First-principles data

tetragonal Zn2OS (110) [I-42d], d_slab = 8.7 Å by optB86b-vdW (remark: doubtful: it includes the strain energy of another functional's geometry) => surface energy γ 0.8 J m⁻²
monoclinic NbHf5TiC7 [Cm] by DFT-r2SCAN => lattice parameter a 5.609 Å, length of lattice vector b 3.239 Å, unit cell dimension c 18.55 Å
monoclinic Cu8Au2Si (100) [C2/m], d_slab = 6.3 Å by HISS (remark: doubtful: it includes the strain energy of another functional's geometry) => surface energy γ 1.4 J m⁻²
BaPb2F5I [P4/nmm], Bi substituting for Pb (4-fold site), 1 in 8 by DSH => calculated maximum gap around the Fermi energy 2.725 eV, calculated HOMO-LUMO gap 1.627 eV, cell spin magnetic moment 1 Bohr magnetons, highest spin moment of any atom 0.230 Bohr magnetons
tetragonal AlNaSe2 (110) [I-42d], d_slab = 9.4 Å by DFT-HSE06 => mean NN distance 2.464 Å, separation of the film's two opposite outermost atomic planes 8.107 Å, minimum distance between any two atoms 2.244 Å
Nb4CoNi7 [P-3m1] by PET-OMat-S (machine-learned potential) => transverse sound velocity v_t of the polycrystalline aggregate 2.991 km s⁻¹, Θ_D (elastic) 424.3 K
monoclinic SiGe3C6 [Cm] by GFN1-xTB (tight binding) => electron band mass 0.99 m_0
SrMn2F6 [C2/m], Cr substituting for Mn, 1 in 8 by DFT-r2SCAN (remark: not the ground state) => lattice parameter a 10.77 Å, length of lattice vector b 4.106 Å, unit cell dimension c 7.457 Å, average distance from the impurity site to the 6 nearest atoms 2.114 Å, relative change in mean atomic volume 0.084 %